1. LuSc5Se4S4 (P-1, triclinic): MACE-MPA-0 (machine-learned potential) formation energy -1.86 eV/atom
2. InAl3As3Sb (Amm2), neutral Al vacancy (next to 2 As and 2 Sb), 32-atom cell: HSE computed maximum gap around the Fermi energy 0.225 eV, computed E_LUMO − E_HOMO 0.000 eV
3. TiSn2S2Se4 (P-3m1, trigonal), iodine substituting for selenium (ISe) (next to 3 Ti), 1-in-16 replacement: SevenNet-0+D3(BJ) (machine-learned potential) substitution energy -0.32 eV
4. BaAgAl3 (I4mm, tetragonal), neutral silver on the aluminum site (AgAl) (5-fold site), pure-element reservoirs, 25-atom supercell: r2SCAN+SOC defect formation energy 0.00 eV
5. GaAlPAs (P3m1), (11-20) surface, 7.8 Å film: TASK ionization potential (IP) 5.81 eV
6. TiW7 (P4/mmm), V substituting for Ti, 1 in 4: HSE substitution energy -0.15 eV
7. Hf3Rh2CuGaAl2 (Amm2), (010) surface, 12.4 Å film: GGA-PBEsol DOS within ~0.2 eV of EF 0.601 states/eV per atom
8. Ba2AgCuO4 (P4/mmm, tetragonal): DFT-LDA DOS within ~0.4 eV of EF 0.369 states/eV per atom, Voigt–Reuss–Hill shear modulus 64.68 GPa, Young's modulus E in the Hill approximation 164.5 GPa, elastic constant C11 248.7 GPa, elastic constant C12 106.7 GPa, elastic constant C13 62.34 GPa
9. ordered Pd3Al0.5In0.5 (Fm-3m, cubic): SevenNet-0 (machine-learned potential) polycrystalline P-wave velocity 4.556 km s⁻¹, transverse elastic wave velocity in the polycrystal 1.973 km s⁻¹, Debye temperature (elastic) 264.5 K
10. Cs2Sr2AsSb (P4mm): r²SCAN a-axis lattice constant 5.591 Å, lattice parameter c 8.627 Å
11. Mg2MoPd9 (P4/mmm), Cd substituting for Mg, 1 in 8: r²SCAN DOS within ~0.4 eV of EF 0.723 states/eV per atom
12. Sb2STe2, nanosheet: GGA-PBEsol (remark: doubtful) ionization potential (IP) 5.22 eV